DFT results

DFT (r2SCAN) predicts that trigonal Ti3TaGa2N2 in P3m1 has a plasma frequency of 3.53 eV, a root-mean-square Fermi velocity of 3.71 ×10⁵ m/s, a ρ_0λ product of 16.0 ×10⁻¹⁶ Ω m², a min. plasma freq. of 2.34 eV, a Drude plasma energy (maximum over directions) of 4.00 eV and a figure of merit ρλ along the optimal transport axis of 12.9 ×10⁻¹⁶ Ω m².

r²SCAN+rVV10 predicts that triclinic C18H12Cl3OP in P-1 has a ⟨q_Bader⟩(C) of -0.11 e, a ⟨q_Bader⟩(H) of 0.09 e, a ⟨q_Bader⟩(P) of 3.21 e, a ⟨q_Bader⟩(O) of -1.52 e and a ⟨q_Bader⟩(Cl) of -0.24 e.

DFT (r2SCAN) predicts that Al3RhS6 in R-3 has an energy above the hull (EAH) of 81 meV per atom, an E_coh of 4.40 eV/atom and a volumetric mass density of 3.57 g/cm³.

hybrid DFT (HSE06) predicts that monoclinic MnZrTiSe4 in Cm has a computed E_g (one spin channel) of 1.04 eV.

DFT (r2SCAN) predicts that orthorhombic LaZnSi in Pmmm has a mean Bader basin volume V_Bader of La of 23.6 Å^3, a mean Bader basin volume V_Bader of Zn of 20.0 Å^3 and a mean Bader basin volume V_Bader of Si of 23.8 Å^3.

DFT (r2SCAN) predicts that trigonal Ni2Cu in P-3m1 has a V/N of 10.8 Å³/atom.

DFT (r2SCAN) predicts that monoclinic PdGa6Al in C2/m has an imaginary part of the dielectric constant due to interband transitions at 3 eV of 14 and an imaginary part of the dielectric constant due to interband transitions at 5 eV of 5.5.

DFT (r2SCAN) gives tetragonal Sr2PdPt4As3 in P-4m2 a Sr 4d PDOS at E_F (states/eV/Sr atom) of 0.25, a Pd 4d PDOS at E_F (states/eV/Pd atom) of 0.57, a Pt 5d PDOS at E_F (states/eV/Pt atom) of 0.42, an As 4s PDOS at E_F (states/eV/As atom) of 0.044 and an As 4p PDOS at E_F (states/eV/As atom) of 0.41.